Computed values

Crystal; Space group; Functional; Mean plasma frequency [eV]
monoclinic Ti₈C₄N₃; C2/m; r2SCAN, from the Fermi surface; 3.55
ScHfN2; P63/mmc; r2SCAN, from the Fermi surface; 4.20
3R-LiTiS2; R-3m; r2SCAN+rVV10, from the Fermi surface; 2.14
cubic Ti₃Zn; Pm3̄m; r2SCAN, from the Fermi surface; 2.49
cubic Li₂Pt₃Ge; P4₃32; r2SCAN, from the Fermi surface; 3.72
tetragonal YAgSb₂; P4/nmm; r2SCAN, from the Fermi surface; 4.49
Cu3Ge; Pm-3m; r2SCAN, from the Fermi surface; 8.53
tetragonal Nb₃Al₂; P4/mbm; r2SCAN+rVV10, from the Fermi surface; 3.59
trigonal SbTe₂; P3̄m1; r2SCAN, from the Fermi surface; 7.36
monoclinic CuNbTe₂; P2₁/m; r2SCAN+rVV10, from the Fermi surface; 2.02
monoclinic SrPd₂Bi₂; P2₁/m; r2SCAN+rVV10, from the Fermi surface; 3.95
rhombohedral Y₂BiSe; R3̄m; r2SCAN+rVV10, from the Fermi surface; 3.93
tetragonal Hf₂Pd; I4/mmm; r2SCAN+rVV10, from the Fermi surface; 4.82
orthorhombic Cu₂SnTe₂Se; Imm2; r2SCAN+rVV10, from the Fermi surface; 1.38
Sc3HfO4; Cmmm; r2SCAN, from the Fermi surface; 5.79
monoclinic Sc₅As₂Se₄; C2/m; r2SCAN+rVV10, from the Fermi surface; 2.93
orthorhombic YPtGa; Pnma; r2SCAN, from the Fermi surface; 4.00
tetragonal SrPd₂Zn₂; I4/mmm; r2SCAN, from the Fermi surface; 4.60
L11 NiCu; -; r2SCAN, from the Fermi surface; 5.70
orthorhombic W₂NiB₂; Immm; r2SCAN, from the Fermi surface; 3.47
cubic BaNbO₃; -; r2SCAN, from the Fermi surface; 4.69
rhombohedral Pt₂Te₃; R3̄m; r2SCAN+rVV10, from the Fermi surface; 2.30
orthorhombic ReNi₂; Immm; r2SCAN, from the Fermi surface; 4.48
monoclinic NaSn₄S₈; C2/m; r2SCAN+rVV10, from the Fermi surface; 2.45
Zr4RuPd; P4/mmm; r2SCAN, from the Fermi surface; 4.04
rhombohedral Zr₂NTe; R3m; r2SCAN, from the Fermi surface; 4.43
monoclinic Ba₃PbBi₂O₉; C2/m; r2SCAN, from the Fermi surface; 2.35
hexagonal Mo₄Ni₃; P6/mmm; r2SCAN, from the Fermi surface; 4.86
rhombohedral Y₃N₂; R3̄m; r2SCAN, from the Fermi surface; 2.88
RuB2; P6/mmm; r2SCAN, from the Fermi surface; 6.15
tetragonal YZrSn; P4/nmm; r2SCAN, from the Fermi surface; 2.63
orthorhombic ZrNbB₂; Amm2; r2SCAN, from the Fermi surface; 4.62